First-principles data

Th2In (space group I4/mcm), (111) surface by r²SCAN -> specific surface energy 1.18 J/m2